Computed values

DFT (r2SCAN) gives an O atom (neighbours Zn at 1.92 Å (which has 4 O), Ga at 1.94 Å (4 O), Zn at 1.96 Å (4 O); 2.64 Å from the defect) at an O vacancy holding one H (charge -1; as H on metal; the missing O was bonded to 2 Ga and 1 Zn; nearest metals Ga at 1.9 Å, Zn at 2.1 Å, Ga at 2.7 Å, Ga at 3.1 Å and Zn at 3.4 Å) in amorphous InGaZnO4 (remark: such values missed their lab check; a learned potential made the glass; it may ionize in a larger cell; metals trap two of the electrons, and in HSE06 such forms are almost never as stable as charge +1; the sign means little, as η is near 1) a ¹⁷O quadrupole coupling constant (C_Q) of -3.24 MHz and an EFG tensor asymmetry of 0.97.
DFT (r2SCAN) gives an O atom (bonded to 3 In and 1 Ga; 2.82 Å from the defect) at an O vacancy holding one H (charge -1; as H on metal; the missing O was bonded to 1 In and 2 Ga; nearest metals Ga at 1.9 Å, Ga at 2.1 Å, In at 2.2 Å, In at 3.5 Å and Ga at 3.7 Å) in indium gallium oxide (amorphous, 1 In per 1 Ga) (remark: such values missed their lab check; a learned potential made the glass; metals trap two of the electrons, and in HSE06 such forms are almost never as stable as charge +1) a ¹⁷O quadrupole coupling constant (C_Q) of 2.82 MHz and an EFG tensor asymmetry of 0.80.
DFT (r2SCAN) gives an O atom (bonded to 2 In, 1 Ga and 1 Zn; 3.00 Å from the defect) at an O vacancy holding two H (charge 0; as two H on metals; the missing O was bonded to 1 Ga and 3 Zn; nearest metals Zn at 1.7 Å, Zn at 1.9 Å, Zn at 1.9 Å, Ga at 2.4 Å and In at 3.5 Å) in amorphous phase of In-Ga-Zn-O with 1:2:1 cation stoichiometry (remark: such values missed their lab check; a learned potential made the glass; includes a lasting rearrangement of the glass) a ¹⁷O quadrupole coupling constant (C_Q) of 2.81 MHz and an EFG tensor asymmetry of 0.50.
DFT (r2SCAN) predicts that an O atom (bonded to 3 In and 1 Ga; 3.08 Å from the defect) at interstitial H (charge +1; as a hydroxyl; nearest metals In at 2.6 Å, In at 2.7 Å, In at 2.8 Å, In at 2.9 Å and In at 3.0 Å) in indium gallium oxide (amorphous, 3 In per 1 Ga) (remark: such values missed their lab check; a learned potential made the glass; includes a lasting rearrangement of the glass) has a ¹⁷O quadrupole coupling constant (C_Q) of -1.29 MHz and an EFG tensor asymmetry of 0.82.
DFT (r2SCAN) gives an O atom (bonded to 2 In and 2 Zn; 2.72 Å from the defect) at an O vacancy holding two H (charge +2; as one H on metal and a hydroxyl; the missing O was bonded to 3 In and 1 Zn; nearest metals In at 2.0 Å, Zn at 2.1 Å, In at 2.3 Å, In at 2.7 Å and Ga at 3.1 Å) in amorphous phase of In-Ga-Zn-O with 4:2:3 cation stoichiometry (remark: such values missed their lab check; a learned potential made the glass) a ¹⁷O quadrupole coupling constant (C_Q) of 2.70 MHz and an EFG tensor asymmetry of 0.32.
DFT (r2SCAN) predicts that an O atom (bonded to 4 In; 2.41 Å from the defect) at an O vacancy holding two H (charge +2; as one H on metal and a hydroxyl; the missing O was bonded to 3 In; nearest metals In at 1.9 Å, In at 2.1 Å, In at 2.3 Å, In at 3.1 Å and Ga at 3.3 Å) in amorphous phase of In-Ga-Zn-O with 2:1:1 cation stoichiometry (remark: such values missed their lab check; a learned potential made the glass) has a ¹⁷O quadrupole coupling constant (C_Q) of -1.57 MHz and an EFG tensor asymmetry of 0.64.
DFT (r2SCAN) predicts that an O atom (bonded to 2 In and 2 Zn; 3.02 Å from the defect) at an O vacancy (charge 0; the missing O was bonded to 3 In and 1 Zn; nearest metals In at 1.5 Å, Zn at 1.8 Å, In at 2.3 Å, In at 2.9 Å and Zn at 3.3 Å) in amorphous phase of In-Ga-Zn-O with 5:1:6 cation stoichiometry (remark: such values missed their lab check; a learned potential made the glass) has a ¹⁷O quadrupole coupling constant (C_Q) of 3.78 MHz and an EFG tensor asymmetry of 0.64.
DFT (r2SCAN) gives an O atom (neighbours Ga at 1.86 Å (which has 4 O), Zn at 1.98 Å (4 O), In at 2.19 Å (6 O), In at 2.21 Å (5 O); 3.99 Å from the defect) at an O vacancy (charge 0; the missing O was bonded to 3 In and 1 Zn; nearest metals In at 1.7 Å, In at 1.9 Å, Zn at 2.2 Å, In at 2.7 Å and In at 3.5 Å) in amorphous In-Ga-Zn oxide (In:Ga:Zn = 5:1:3) (remark: such values missed their lab check; a learned potential made the glass) a ¹⁷O quadrupole coupling constant (C_Q) of -3.14 MHz and an EFG tensor asymmetry of 0.32.